the gas-phase dissociative electron attachment e⁻ + BMe2I → BMe2⁻ + I | ωB97M-V//ωB97X-D3(BJ) (remark: not checked against measurements) | minimum energy thermochemically required for the reaction at 0 K 3.63 eV
gas-phase ion-pair formation e⁻ + InH2(SiMe3) → InH2⁻ + SiMe3⁺ + e⁻ | B2GP-PLYP-D3(BJ)//ωB97X-D3(BJ) (remark: not checked against measurements) | minimum energy thermochemically required for the reaction at 0 K 7.55 eV
the gas-phase dissociative ionization e⁻ + SeMe(SiH3) → Se(SiH3)⁺ + CH3 + 2 e⁻ | CCSD(T)//ωB97X-D3(BJ) (remark: not checked against measurements) | minimum energy thermochemically required for the reaction at 0 K 11.72 eV
dissociative electron ionisation of an isolated Ni(CO)2(N2) molecule into Ni(CO)2⁺, neutral N2 and 2 outgoing electrons | B2GP-PLYP-D3(BJ)//ωB97X-D3(BJ) (remark: not checked against measurements; the double hybrid and the other functionals disagree) | minimum energy thermochemically required for the reaction at 0 K 9.91 eV
dissociative electron attachment to gas-phase TaF4(NCO) forming NCO⁻ and TaF4 | B2GP-PLYP-D3(BJ)//ωB97X-D3(BJ) (remark: not checked against measurements) | minimum energy thermochemically required for the reaction at 0 K 1.19 eV
gas-phase electron–InFI collision process yielding the InI⁺ fragment ion, a neutral F atom and 2 free electrons | r2SCAN-D4//ωB97X-D3(BJ) (remark: not checked against measurements) | minimum energy thermochemically required for the reaction at 0 K 11.79 eV
fragmentation of an isolated W(CO)4(NH3) molecule into W(CO)3(NH3)⁻ and CO upon electron attachment | ωB97M-V//ωB97X-D3(BJ) (remark: not checked against measurements) | minimum energy thermochemically required for the reaction at 0 K 0.86 eV
gas-phase ion-pair formation e⁻ + Ga(NHMe) → Ga⁺ + NHMe⁻ + e⁻ | ωB97M-V//ωB97X-D3(BJ) (remark: not checked against measurements) | minimum energy thermochemically required for the reaction at 0 K 8.83 eV
gas-phase dissociative ionization e⁻ + Zr(NMe2)2(OH)2 → Zr(NMe2)2(OH)⁺ + OH + 2 e⁻ | ωB97M-V//ωB97X-D3(BJ) (remark: not checked against measurements) | minimum energy thermochemically required for the reaction at 0 K 10.93 eV
the gas-phase dissociative ionization e⁻ + RuCpEt → RuEt + Cp⁺ + 2 e⁻ | PBE0-D3(BJ)//ωB97X-D3(BJ) (remark: not checked against measurements; a species has a lower, rearranged form) | minimum energy thermochemically required for the reaction at 0 K 12.31 eV
the gas-phase ion-pair formation e⁻ + Ge(SH)4 → Ge(SH)3⁺ + SH⁻ + e⁻ | PBE0-D3(BJ)//ωB97X-D3(BJ) (remark: not checked against measurements) | minimum energy thermochemically required for the reaction at 0 K 7.87 eV
the gas-phase dissociative ionization e⁻ + AcOH → OAc + H⁺ + 2 e⁻, parent molecule: acetic acid | CCSD(T)//ωB97X-D3(BJ) | minimum energy thermochemically required for the reaction at 0 K 18.27 eV
dipolar dissociation (DD) channel e⁻ + MoHF → H⁻ + [MoF]⁺ + e⁻ (gas phase) | B2GP-PLYP-D3(BJ)//ωB97X-D3(BJ) (remark: not checked against measurements) | minimum energy thermochemically required for the reaction at 0 K 9.92 eV
appearance of Os⁺ from gas-phase OsO under electron impact (co-products: O + 2 e⁻) | B2GP-PLYP-D3(BJ)//ωB97X-D3(BJ) (remark: not checked against measurements; a ground state's spin is unsure; lacks the spin-orbit correction) | minimum energy thermochemically required for the reaction at 0 K 13.50 eV
gas-phase dissociative electron attachment e⁻ + TaCl3(OEt) → TaCl3 + OEt⁻ | B2GP-PLYP-D3(BJ)//ωB97X-D3(BJ) (remark: not checked against measurements; a ground state's spin is unsure) | minimum energy thermochemically required for the reaction at 0 K 3.06 eV
appearance of In⁺ from gas-phase InBr under electron impact (co-products: Br + 2 e⁻) | B2GP-PLYP-D3(BJ)//ωB97X-D3(BJ) (remark: not checked against measurements) | minimum energy thermochemically required for the reaction at 0 K 9.64 eV
Os⁺ + F⁻ ion-pair channel in gas-phase electron–OsF collisions | ωB97M-V//ωB97X-D3(BJ) (remark: not checked against measurements; includes a large, rough spin-orbit shift) | minimum energy thermochemically required for the reaction at 0 K 9.57 eV
gas-phase ion-pair formation e⁻ + Si2 → Si⁺ + Si⁻ + e⁻, parent molecule: disilicon | B2GP-PLYP-D3(BJ)//ωB97X-D3(BJ) (remark: not checked against measurements) | minimum energy thermochemically required for the reaction at 0 K 9.95 eV
gas-phase ion-pair formation e⁻ + InMe2Br → InMe2⁺ + Br⁻ + e⁻ | r2SCAN-D4//ωB97X-D3(BJ) (remark: not checked against measurements) | minimum energy thermochemically required for the reaction at 0 K 6.37 eV
gas-phase dissociative electron attachment e⁻ + HtBu-amd → tBu-amd⁻ + H, parent molecule: N,N'-di-tert-butylacetamidine | B2GP-PLYP-D3(BJ)//ωB97X-D3(BJ) (remark: not checked against measurements) | minimum energy thermochemically required for the reaction at 0 K 2.14 eV
gas-phase dissociative ionization e⁻ + YEtCl2 → YCl2⁺ + C2H5 + 2 e⁻ | r2SCAN-D4//ωB97X-D3(BJ) (remark: not checked against measurements) | minimum energy thermochemically required for the reaction at 0 K 9.15 eV
dissociative (e,2e) ionization of gas-phase Ni(NH2) to NH2⁺ and neutral Ni | B2GP-PLYP-D3(BJ)//ωB97X-D3(BJ) (remark: not checked against measurements; the double hybrid and the other functionals disagree; spin-contaminated; an electronic state is unsure) | minimum energy thermochemically required for the reaction at 0 K 12.86 eV
the gas-phase dissociative electron attachment e⁻ + RuH2(PF3)2 → RuH(PF3)2⁻ + H | B2GP-PLYP-D3(BJ)//ωB97X-D3(BJ) (remark: not checked against measurements) | minimum energy thermochemically required for the reaction at 0 K 0.43 eV
the gas-phase dissociative electron attachment e⁻ + Si2Me6 → SiMe3⁻ + SiMe3 | ωB97M-V//ωB97X-D3(BJ) (remark: not checked against measurements) | minimum energy thermochemically required for the reaction at 0 K 2.57 eV
gas-phase dissociative ionization e⁻ + SeCl(OMe) → SeCl⁺ + OCH3 + 2 e⁻ | ωB97M-V//ωB97X-D3(BJ) (remark: not checked against measurements) | minimum energy thermochemically required for the reaction at 0 K 11.58 eV
gas-phase dissociative electron attachment e⁻ + Ga(vinyl)2 → Ga(vinyl)⁻ + C2H3 | CCSD(T)//ωB97X-D3(BJ) (remark: not checked against measurements) | minimum energy thermochemically required for the reaction at 0 K 1.67 eV
the gas-phase dissociative ionization e⁻ + CHClBrI → CHClBr + I⁺ + 2 e⁻ | B2GP-PLYP-D3(BJ)//ωB97X-D3(BJ) (remark: this method's mean absolute error is over its lab check's limit) | minimum energy thermochemically required for the reaction at 0 K 12.15 eV
electron-induced cleavage of a free CF3CH2CHF2 molecule into neutral CF3CH2, the CHF2⁺ fragment ion and 2 outgoing electrons, parent molecule: 1,1,1,3,3-pentafluoropropane | CCSD(T)//ωB97X-D3(BJ) | minimum energy thermochemically required for the reaction at 0 K 12.74 eV
gas-phase dissociative electron attachment e⁻ + In(OiPr)3 → In(OiPr)2⁻ + OiPr | B2GP-PLYP-D3(BJ)//ωB97X-D3(BJ) (remark: not checked against measurements) | minimum energy thermochemically required for the reaction at 0 K 0.55 eV
gas-phase dissociative electron attachment e⁻ + SnCl2(OMe) → SnCl(OMe) + Cl⁻ | CCSD(T)//ωB97X-D3(BJ) (remark: not checked against measurements) | minimum energy thermochemically required for the reaction at 0 K -1.81 eV
gas-phase dissociative ionization e⁻ + SiMe4 → SiMe3 + CH3⁺ + 2 e⁻ | B2GP-PLYP-D3(BJ)//ωB97X-D3(BJ) (remark: not checked against measurements) | minimum energy thermochemically required for the reaction at 0 K 13.63 eV
the gas-phase ion-pair formation e⁻ + AlHBr → AlBr⁺ + H⁻ + e⁻ | CCSD(T)//ωB97X-D3(BJ) (remark: not checked against measurements) | minimum energy thermochemically required for the reaction at 0 K 9.84 eV